a-HfO2/a-In2O3 interface with a nearby oxygen vacancy, distance to interface 1 = 2.0 Å, in a-HfO2, nearest neighbors 3 × Hf, 1 × In | TASK (remark: one site in one model; one charge is only metastable; a lower state of another sort isn't counted; not converged with the cell's size; a lower structure may be missing; the same calculation in HSE06 missed its lab check) | transition level above valence band of amorphous In2O3 (+2/0) 2.66 eV